rev-vdW-DF2 gives the reaction Si2H6* → 2 SiH3* on Ni-terminated δ-Ni2Si(100) (axes b < a < c) precovered with 13.4 Si per nm² (surface cell area 1.05 nm²) (remark: this method missed its lab check on clean surfaces' barriers; the clean surface was searched harder than the layer; it binds differently on the clean surface) a change in apparent activation energy relative to the clean surface, both measured from the gas phase of 3.02 eV.

r2SCAN-D4//ωB97X-D3(BJ) predicts that the gas-phase ion-pair formation e⁻ + AsH2(hmds) → AsH2⁻ + hmds⁺ (rearranged) + e⁻ (hmds: bis(trimethylsilyl)amido) (remark: not checked against measurements) has a thermochemical threshold at 0 K of 7.25 eV.

B3LYP-D4/C-PCM with no outer waters gives [Sr(H3SiO4)(OH)(H2O)6](aq) (distorted dodecahedral, singlet, ligand bound by 1 OH, protonated at O ×2 and coordinated O; ligand, in any protonation state: silicate) a maximum harmonic frequency ω_max of 3850 cm^-1.

r2SCAN predicts that an O atom (bonded to 1 In and 2 Ga; 3.61 Å from the defect) at interstitial H (charge -1; as a hydroxyl; nearest metals Ga at 2.3 Å, Ga at 2.5 Å, In at 2.5 Å, In at 3.2 Å and In at 3.2 Å) in a-In-Ga-O (cation ratio In:Ga = 1:1) (remark: such values missed their lab check; a learned potential made the glass; metals trap two of the electrons, and in HSE06 such forms are almost never as stable as charge +1; includes a lasting rearrangement of the glass) has a ¹⁷O quadrupole coupling C_Q (eQV_zz/h) of 5.39 MHz and a quadrupolar asymmetry parameter η_Q of 0.29.

HSE06 gives the H-N pair (H_i–N_O) in cubic Y2O3 (charge -1, spin 1/2, about C1 symmetry, nucleus: N with 1 H at 1.03 Å and 4 Y at 2.32 to 2.43 Å, part of the defect, 2.43 Å from the atom with the most spin) (remark: this charge is never the stable one) a spin-up minus spin-down p occupation in the atom's PAW sphere of 0.002 electrons.

HSE06 predicts that the vacancy-Y pair (V_O–Y_Al) in alpha-Al2O3 (charge -1, spin 1/2, about C1 symmetry, nucleus: O with 4 Al at 1.83 to 1.98 Å, 3.15 Å from the atom with the most spin) has a Fermi contact hyperfine coupling a_iso of ¹⁷O of -41.1 MHz, an anisotropic part b of the ¹⁷O hyperfine interaction (A∥ = a_iso + 2b) of -3.81 MHz, a ¹⁷O NQCC of 2.09 MHz, an electric field gradient asymmetry parameter of 0.52, a Voronoi atomic spin population ρ of 0.035 electrons and a net s-electron spin within the atom's projector augmented-wave sphere of 0.004 electrons.

r2SCAN+rVV10 predicts that a single Al adatom at a close-packed step on the W(110) surface (remark: this method missed its lab check on metal adatoms; the slab's magnetism may be an artefact) has an energy change on adsorbing a free atom at the step's foot (negative if bound) of -5.074 eV.

r2SCAN+rVV10 gives vacancy-containing BaZrO3 perovskite (1 Ba-site and 1 O-site vacancy in 8 formula units) (lowest-energy arrangement found, fully relaxed cell, space group Amm2, pseudocubic a ≤ b ≤ c) (remark: not checked against measurements) a cell parameter a of 4.170 Å, a length of lattice vector b of 4.170 Å, a unit cell parameter c of 4.204 Å, a formula unit volume V_fu of 73.11 Å3, an average bond angle at anions shared by neighboring octahedra of 170.5 degrees and a largest deviation of α, β or γ from 90° of 0.2 degrees.

r2SCAN+rVV10 predicts that the etch step (*NH)2(*O)SiF + HF(g) + H2O(g) → (*NH)2SiF2 + *OH + H2O(g) (HF breaking the Si-O back bond, with H2O as the proton's relay) on amorphous Si2N2O with 1.7 NH2, 3.4 OH and 3.4 NH per nm² (at the Si that starts bonded to F at 1.59, O at 1.64, N at 1.69 and N at 1.71 Å, whose 1.64 Å bond breaks, 1.18 nm² cell) (remark: not checked against measurements; a proton is already shared or passed in the adsorbed state; one patch of a glass that a learned potential made; one site of one small amorphous model; the surface is metastable, as it has a lower form) has an energy of co-adsorption of both molecules prior to reaction (exothermic negative) of -1.68 eV.

HSE06 gives the N-Al pair (N_Ge–Al_Ge) in diamond-cubic Ge [#227] (lowest formation energy configuration for each q) (remark: it may have changed its form) a strain-induced change in formation energy of the defect in charge state -2 with the Fermi level at the valence band maximum, most favourable orientation, (001) biaxial strain of -2% of -632 meV.

PBE0-D3(BJ) on r2SCAN+rVV10 geometries predicts that one H2O molecule in amorphous-phase GeSe2 (remark: not checked against measurements; a learned potential made the glass) has a solution energy E_sol at the lowest-energy site (gas-phase reference, negative = bound, median over 5 simulation cells) of -0.51 eV.

harmonic transition-state theory on RPBE//rev-vdW-DF2 predicts that the reaction RhCl3* → RhCl2* + Cl* on Al/Rh-terminated RhAl(110) precovered with 5.9 Cl per nm² (1.01 nm² cell) (remark: an adsorbed state may be short-lived; the saddle has no imaginary mode on a rigid slab; may be too fast, as any rise to the separated fragments isn't counted) has a log10 of the forward rate coefficient in s⁻¹ at 200 °C of 11.8, a log10 of the forward rate coefficient in s⁻¹ at 300 °C of 12.0 and a log10 of the forward rate coefficient in s⁻¹ at 400 °C of 12.1.

LDA predicts that rutile TiO2 with 2 Ga_Ti and 1 V_O per 8-f.u. cell (fully strained (110) epilayer on MoO2, lowest-energy configuration sampled, SG P1, axes as in ideal rutile, a ≤ b) (remark: not checked against measurements; for one orientation of the dopants; the film keeps a shear from its dopants' order) has a cell parameter a of 4.720 Å, a length of lattice vector b of 4.733 Å and a unit cell parameter c of 2.758 Å.

r2SCAN gives F in an interstitial position in molybdenum phosphide MoP [#187] (F incorporated from HF with loss of H2, at its preferred site coordinated to 3 Mo and 6 P) (remark: not checked against measurements) a solution energy without ZPE correction of 3.41 eV and a dissolution energy including zero-point vibrational energy of 3.38 eV.

optB86b-vdW gives SnSSe on ZrS2 with the Se plane at the interface (Se-Sn-S upward), midway between AbC AcB and AbC BaC stacking (site order bottom to top, uppercase = anion, coherently strained layers) (remark: not checked against measurements; sensitive to the choice of valence shells) a relative stacking energy (AbC AcB set to zero) of 20.56 meV per unit cell and a distance from the top atomic plane of the lower layer to the bottom atomic plane of the upper layer of 3.129 Å.

ωB97M-V//ωB97X-D3(BJ) gives the gas-phase dissociation LaCl2(NHtBu)⁺ (rearranged) → LaCl(NHtBu) + Cl⁺ (remark: not checked against measurements) a reaction energy for dissociation at 0 K of 10.63 eV.